| compound | space group | system | method | remark | calculated energy gap [eV] |
|---|---|---|---|---|---|
| BiSbSeTe2 | P2/m | - | HSE06+D3(BJ) | - | 0.50 |
| tetragonal Si$_{3}$Ge$_{2}$Sn | I$\bar{4}$m2, tetragonal | -2.4% axial strain in the [001] direction | HSE | - | 0.64 |
| orthorhombic iodine trifluoride | Cmc2$_{1}$, orthorhombic | 1 GPa | HSE06+D3(BJ) | - | 3.03 |
| monoclinic Ag$_{2}$In$_{4}$Ni$_{2}$Bi$_{3}$Sb | C2, monoclinic | - | HSE | - | 0.00 |
| Hg₅SSeTe₃ | R3m | ε_[0001] = -1%, uniaxial | HSE | - | 0.00 |
| hexagonal AuCrO$_{2}$ | P6$_{3}$/mmc, hexagonal | - | r2SCAN+SOC | not the ground state | 1.16 |
| monoclinic Ti$_{2}$RuSi$_{2}$ | C2/m, monoclinic | - | HISS | - | 0.00 |
| tetragonal CoAgSn$_{4}$ | P4/mmm, tetragonal | constrained to the CoCuSn$_{4}$ lattice | r²SCAN | - | 0.00 |
| cubic Fr$_{2}$NaGaCl$_{6}$ | Fm$\bar{3}$m, cubic | - | r2SCANh | - | 4.14 |
| V2MoAu | P4/mmm | on the lattice of Ti2MoAu | r²SCAN | - | 0.00 |
| SnSbAs2 | Cm | - | HSE | - | 0.00 |
| monoclinic Rb$_{4}$RuO$_{4}$ | C2/m, monoclinic | - | GGA-PBEsol | - | 0.26 |